Formula; Space group; Case; experiment; Functional; Remark; Result
BaCaTi2O6; I-42m; -; -; rigid-ion Morse (force field); doubtful; lowest optical phonon frequency at Γ (imaginary shown as negative) 45.55 1/cm
ordered Ga0.5In0.5P0.5Sb0.5; Pmm2; (001)-plane biaxial strain: -2%; -; GGA-PBE; -; "a-axis length 4.168 Å; unit-cell parameter b 4.230 Å; lattice constant c 6.235 Å; mass per unit volume 5.094 g cm⁻³; nearest-neighbor distance averaged over all atoms 2.537 Å; shortest Ga nearest-neighbour distance 2.459 Å"
ordered Mg0.5Zn0.5Se; R3m; -; -; LDA; -; conduction-band effective mass 0.12 m₀
NbFe6Sn6; P6/mmm; -; -; GGA-PBEsol; -; net magnetic moment μ 1.02 Bohr magnetons per atom
ordered Hg0.5Zn0.5Te; R-3m; using the PbZnTe2 cell parameters; -; LDA; -; "density of states within about 0.2 eV of the Fermi energy 0.594 states/eV per atom; mean carrier speed at the Fermi energy 5.624 10⁵ m/s"
CdSnO2; P4mm; under 2 GPa pressure; -; r2SCAN+D3(BJ); -; theoretical band gap 0.56 eV
RuNiAl2; P4/mmm; -; -; GGA-PBEsol; -; V/N 12.5 Å3/atom
NbRu3O8; Cmmm; -3% [100] uniaxial strain; -; MACE-MPA-0 (machine-learned potential); -; "ΔE vs. the undeformed cell 6.849 meV per atom; tension-positive uniaxial stress -6.624 GPa"
Pt7Au; Fm-3m; -; -; EAM (force field); without LO-TO splitting; highest-frequency Γ mode without LO–TO splitting 159 1/cm
β1-V2H; -; (001)-plane biaxial strain: +2%; unstrained VH0.5 (alloy): band gap = 0 eV (a metal, no gap); GGA-PBEsol; -; theoretical band gap 0.00 eV
HfSi2O6; C222; -; -; HSE06; -; theoretical band gap 6.60 eV
ordered Ti0.5Hf0.5Ge; Cmmm; under 5 GPa pressure; -; PET-OMAD-S (machine-learned potential); -; V/N 16.3 Å3/atom
AlB2N3; Cm; shear strain of +3.6% between the [010] and [100] directions; -; GW (G0W0 from PBE); -; theoretical minimum direct energy gap 4.512 eV
NbAs2; Pa-3; -; -; PET-MAD-S 1.6 (machine-learned potential); doubtful: the cell is unstable against strain in DFT; bulk modulus K 113 GPa
ordered In0.5Ga0.5P; Cm; (001)-plane biaxial strain: +0.5%; -; GGA-PBEsol; -; "ΔE vs. the undeformed cell 0.412 meV per atom; mean biaxial stress (tension positive) 0.643 GPa"
CoNi3Ge2Si2; Pm; -; -; r²SCAN; -; density of states within about 0.2 eV of the Fermi energy 0.276 states/eV per atom